First-principles data

We ran RPBE//rev-vdW-DF2 on the reaction Ni(CH2CHCH2)(Cp)* → Ni(Cp)* + CH2CHCH2* on Ni-terminated δ-Ni2Si(100) (axes b < a < c) precovered with 5.7 CH3 per nm² (slab cell with a surface area of 1.05 nm²) (remark: the layer rearranges into a higher form than its reference, and a lower one may exist; it binds differently on the clean surface; the clean surface's value is doubtful) and found that its difference in gas-referenced transition-state energy between the covered and clean surfaces (covered − clean) is 3.89 eV.

When the reaction (CH3)2NNH2* → N(CH3)2* + NH2* on Ru(0001) precovered with 1.3 dmpd per nm² (1.59 nm² cell, dmpd: 2,4-dimethylpentadienyl) is calculated with r2SCAN+rVV10//rev-vdW-DF2 (remark: the same calculation in rev-vdW-DF2 missed its lab check on clean surfaces' barriers; the clean surface's cell may differ in width), the difference in gas-referenced transition-state energy between the covered and clean surfaces (covered − clean) is 0.39 eV.

We ran optB88-vdW//rev-vdW-DF2 on the reaction O2* → 2 O* on Rh(111) precovered with 2.5 Me-amd per nm² (1.57 nm² cell, Me-amd: N,N'-dimethylacetamidinate) (remark: the same calculation in rev-vdW-DF2 missed its lab check on clean surfaces' barriers; the clean surface's value is doubtful; the clean surface's cell may differ in width) and found that its difference in gas-referenced transition-state energy between the covered and clean surfaces (covered − clean) is -0.35 eV.

When the reaction RhF5* → RhF4* + F* on Si-terminated MnP-type RhSi(011) (axes b < a < c) precovered with 7.6 F per nm² (slab cell with a surface area of 1.58 nm²) is calculated with r2SCAN+rVV10//rev-vdW-DF2 (remark: the same calculation in rev-vdW-DF2 missed its lab check on clean surfaces' barriers; the surface itself rearranges; the layer rearranges into a higher form than its reference, and a lower one may exist; the search may have missed a lower arrangement of the layer; the clean surface's value is doubtful), the difference in gas-referenced transition-state energy between the covered and clean surfaces (covered − clean) is 2.84 eV.